Mn6FeIr4Ga (space group I-4m2)
functional: r²SCAN with spin-orbit coupling in second variation
orbital contribution μ_L to the moment of the most magnetic atom in r²SCAN: 0.042 Bohr magnetons

orthorhombic Fe3B (space group Pnma)
functional: r²SCAN with spin-orbit coupling in second variation
orbital contribution μ_L to the moment of the most magnetic atom in r²SCAN: 0.053 Bohr magnetons